Simulation summary

acetic acid adsorbed on bare monoclinic ZrO2(001), molecular adsorption, coverage 0.93 nm⁻² / r²SCAN+rVV10 (remark: the surface is metastable, as it has a lower form; a bond of the surface opens) / shortest bond from adsorbate O to surface Zr 2.00 Å / shortest bond from adsorbate C to surface O 1.40 Å / shortest hydrogen bond (O-H···O, from the adsorbate's H to the acceptor) 2.19 Å / largest change in C-O bond length on adsorption 0.145 Å / largest change in O-H bond length on adsorption 0.009 Å / largest change in C-C bond length on adsorption 0.008 Å